Computed values

| Compound | Symmetry | System | Method | Remark | Overall reaction energy per atom removed [eV] |
|---|---|---|---|---|---|
| crystalline SnO2 | P42/mnm | etch reaction SnO2(s) + 4 Htfac(g) → Sn(tfac)4(g) + 2 H2O(g) (tfac = trifluoroacetylacetonate) | r2SCAN+rVV10 | - | 0.74 |
| (100) facet of δ-ZnCl2 | - | reaction Zn* + 2 Cl* + Htfac(g) → Zn vacancy + ZnCl(tfac)(g) + HCl(g) (tfac = trifluoroacetylacetonate) at a top Zn atom (originally bonded to 4 Cl), lateral cell area of 1.82 nm² | ωB97M-V//r2SCAN+rVV10 | r2SCAN+rVV10 missed its lab check on which materials etch | 2.62 |
| fluorinated monoclinic ZrO2(-111), with 18.0 F per nm² | - | reaction Zr* + 4 F* + 2 CF3COOH(g) → Zr vacancy + ZrF2(CF3COO)2(g) + 2 HF(g) at a top Zr atom (originally bonded to 6 F; already out on the surface, 6.4 Å from its lattice site), in a rebuilt form of the surface, 1.33 nm² cell | HSE06-D3(BJ)//r2SCAN+rVV10 | r2SCAN+rVV10 missed its lab check on which materials etch; the surface has many rebuilt forms, and lower ones may exist; the surface is metastable, as it has a lower form | 2.95 |
| (01-12) surface of GaF3 with one extra GaF3 unit | - | reaction Ga* + 3 F* + SiBr4(g) → GaF2Br(g) + SiFBr3(g) at the added Ga atom (originally bonded to 6 F), lateral cell area of 2.01 nm² | ωB97M-V//r2SCAN+rVV10 | r2SCAN+rVV10 missed its lab check on which materials etch | 1.69 |
| HfF4 (-111) | - | reaction Hf* + 4 F* + 2 CH3OH(g) → Hf vacancy + HfF2(OCH3)2(g) + 2 HF(g) at a top Hf atom (originally bonded to 6 F), lateral cell area of 1.78 nm² | RPBE//r2SCAN+rVV10 | r2SCAN+rVV10 missed its lab check on which materials etch | 2.07 |
| (100) surface of β-ZrF4 with one ZrF4 unit added | - | reaction Zr* + 4 F* + 2 THF(g) → ZrF4(THF)2(g) at the added Zr atom (originally bonded to 6 F), lateral cell area of 1.54 nm² | ωB97M-V//r2SCAN+rVV10 | not checked against measurements | 0.07 |
| HfOF2 in the amorphous phase | - | reaction Hf* + 4 F* + 3 HCOOH(g) → Hf vacancy + HfF(HCOO)3(g) + 3 HF(g) at a top Hf atom (originally bonded to 6 F), lateral cell area of 1.39 nm² | RPBE//r2SCAN+rVV10 | r2SCAN+rVV10 missed its lab check on which materials etch; one site of one small amorphous model | 1.95 |
| crystalline CaF2 | Fm-3m | etch reaction CaF2(s) + HI(g) → CaFI(g) + HF(g) | HSE06-D3(BJ)//r2SCAN+rVV10 | only r2SCAN+rVV10 has a lab check's verdict | 4.08 |
| fluorinated bixbyite In2O3(111), with 3.4 F per nm² | - | reaction In* + 3 F* + en(g) → In vacancy + InF3(en)(g) (en = ethylenediamine) at a top In atom (originally bonded to 3 O and 3 F), 1.78 nm² cell | RPBE//r2SCAN+rVV10 | not checked against measurements | 2.32 |
| LaCl3 (10-10) | - | reaction La* + 3 Cl* + 2 HNMe2(g) → La vacancy + LaCl(NMe2)2(g) + 2 HCl(g) at a top La atom (originally bonded to 8 Cl), lateral cell area of 1.96 nm² | HSE06-D3(BJ)//r2SCAN+rVV10 | r2SCAN+rVV10 missed its lab check on which materials etch | 7.83 |
| MgF2 (110) | - | reaction Mg* + 2 F* + iPrOH(g) → Mg vacancy + MgF(OiPr)(g) + HF(g) at a top Mg atom (originally bonded to 5 F), lateral cell area of 1.58 nm² | RPBE//r2SCAN+rVV10 | r2SCAN+rVV10 missed its lab check on which materials etch | 5.08 |
| ScF3(100), fivefold site | - | reaction Sc* + 3 F* + 3 H2O(g) → Sc vacancy + Sc(OH)3(g) + 3 HF(g) at a top Sc atom (originally bonded to 5 F), lateral cell area of 1.62 nm² | r2SCAN+rVV10 | this method missed its lab check on which materials etch; includes a rearrangement of the surface; the vacancy's form may be peculiar to r2SCAN+rVV10 | 7.32 |
| MnCl2 (10-14) | - | reaction Mn* + 2 Cl* + SMe2(g) → Mn vacancy + MnCl2(SMe2)(g) at a top Mn atom (originally bonded to 5 Cl), lateral cell area of 1.58 nm² | RPBE//r2SCAN+rVV10 | not checked against measurements | 0.47 |
| (010) surface of YF3 with one extra YF3 unit | - | reaction Y* + 3 F* + 3 Sn(acac)2(g) → Y(acac)3(g) + 3 SnF(acac)(g) at the added Y atom (originally bonded to 6 F), lateral cell area of 1.66 nm² | ωB97M-V//r2SCAN+rVV10 | r2SCAN+rVV10 missed its lab check on which materials etch | 1.34 |
| (10-14) surface of CoCl2 with one extra CoCl2 unit | - | reaction Co* + 2 Cl* + 2 THF(g) → CoCl2(THF)2(g) at the added Co atom (originally bonded to 4 Cl), lateral cell area of 1.49 nm² | HSE06-D3(BJ)//r2SCAN+rVV10 | not checked against measurements | -0.54 |
| BaF2 (111) | - | reaction Ba* + 2 F* + 2 HI(g) → Ba vacancy + BaI2(g) + 2 HF(g) at a top Ba atom (originally bonded to 7 F), lateral cell area of 1.48 nm² | HSE06-D3(BJ)//r2SCAN+rVV10 | r2SCAN+rVV10 missed its lab check on which materials etch | 4.96 |
| fluorinated beta-Ga2O3(010), 11.6 F/nm² | - | reaction Ga* + 3 F* + 3 Hdmae(g) → Ga vacancy + Ga(dmae)3(g) + 3 HF(g) (dmae = 2-dimethylaminoethoxide) at a top Ga atom (originally bonded to 3 F and 2 O), lateral cell area of 1.37 nm² | r2SCAN+rVV10 | this method missed its lab check on which materials etch; the surface is metastable, as it has a lower form | 4.18 |
| CdF2 (111) | - | reaction Cd* + 2 F* + SiH4(g) → Cd vacancy + CdHF(g) + SiH3F(g) at a top Cd atom (originally bonded to 7 F), lateral cell area of 1.50 nm² | rev-vdW-DF2//r2SCAN+rVV10 | r2SCAN+rVV10 missed its lab check on which materials etch | 2.61 |
| crystalline FeF3 | R-3c | etch reaction FeF3(s) + 2 CH4(g) → FeF(CH3)2(g) + 2 HF(g) | rev-vdW-DF2//r2SCAN+rVV10 | only r2SCAN+rVV10 has a lab check's verdict | 4.41 |
| crystalline CoF2 | P42/mnm | etch reaction CoF2(s) + CH4(g) → CoF(CH3)(g) + HF(g) | RPBE//r2SCAN+rVV10 | only r2SCAN+rVV10 has a lab check's verdict; its electronic state is in doubt | 2.87 |
| CuCl(110) | - | reaction Cu* + Cl* + Hacac(g) → Cu vacancy + Cu(acac)(g) + HCl(g) at a top Cu atom (originally bonded to 3 Cl), 1.60 nm² cell | r2SCAN+rVV10 | this method missed its lab check on which materials etch; the whole slab distorted, so it may not be the real surface | 3.10 |
| ZnF2(101) | - | reaction Zn* + 2 F* + 2 Hhfac(g) → Zn vacancy + Zn(hfac)2(g) + 2 HF(g) at a top Zn atom (originally bonded to 5 F), 1.32 nm² cell | r2SCAN+rVV10 | this method missed its lab check on which materials etch; a structure isn't fully relaxed | 2.39 |
| chlorinated monoclinic HfO2(-111), with 9.2 Cl per nm² | - | reaction Hf* + 4 Cl* + 3 CH3SH(g) → Hf vacancy + HfCl(SCH3)3(g) + 3 HCl(g) at a top Hf atom (originally bonded to 4 O and 3 Cl), 1.31 nm² cell | HSE06-D3(BJ)//r2SCAN+rVV10 | r2SCAN+rVV10 missed its lab check on which materials etch; includes the strain of a crowded layer; may include a rearrangement of the surface | 3.85 |
| (11-20) face of alpha-AlF3 | - | reaction Al* + 3 F* + 2 HCOOH(g) → Al vacancy + AlF(HCOO)2(g) + 2 HF(g) at a top Al atom (originally bonded to 5 F), lateral cell area of 1.39 nm² | HSE06-D3(BJ)//r2SCAN+rVV10 | r2SCAN+rVV10 missed its lab check on which materials etch | 3.69 |
| solid Fe | Im-3m | etch reaction Fe(s) + 2 HCl(g) + 2 N2H4(g) → FeCl2(N2H4)2(g) + H2(g) | RPBE//r2SCAN+rVV10 | only r2SCAN+rVV10 has a lab check's verdict | -1.11 |
| bulk PbF2 | Fm-3m | etch reaction PbF2(s) + NH3(g) → PbF2(NH3)(g) | r2SCAN+rVV10 | - | 1.59 |
| α-Al2O3 (0001), clean surface | - | reaction Al* + 3 HCl(g) + 2 CH3CN(g) → Al vacancy holding 3 H + AlCl3(CH3CN)2(g) at a top Al atom (originally bonded to 3 O), lateral cell area of 1.37 nm² | ωB97M-V//r2SCAN+rVV10 | not checked against measurements | -2.86 |
| crystalline SnF4 | I4/mmm | etch reaction SnF4(s) + 2 N2H4(g) → SnF4(N2H4)2(g) | rev-vdW-DF2//r2SCAN+rVV10 | only r2SCAN+rVV10 has a lab check's verdict | -1.03 |
| crystalline SrF2 | Fm-3m | etch reaction SrF2(s) + 2 NH3(g) → Sr(NH2)2(g) + 2 HF(g) | rev-vdW-DF2//r2SCAN+rVV10 | only r2SCAN+rVV10 has a lab check's verdict | 7.51 |
| crystalline MgO | Fm-3m | etch reaction MgO(s) + 2 iPrOH(g) → Mg(OiPr)2(g) + H2O(g) | r2SCAN+rVV10 | - | 3.26 |
| InF3 (01-12) | - | reaction In* + 3 F* + 3 CF3COOH(g) → In vacancy + In(CF3COO)3(g) + 3 HF(g) at a top In atom (originally bonded to 6 F), lateral cell area of 1.17 nm² | r2SCAN+rVV10 | this method missed its lab check on which materials etch | 3.68 |
| surface-fluorinated bixbyite Y2O3(111) (F coverage: 3.1 atoms/nm²) | - | reaction Y* + 3 F* + SiH4(g) → Y vacancy + YHF2(g) + SiH3F(g) at a top Y atom (originally bonded to 3 O and 3 F), lateral cell area of 1.94 nm² | HSE06-D3(BJ)//r2SCAN+rVV10 | r2SCAN+rVV10 missed its lab check on which materials etch | 9.78 |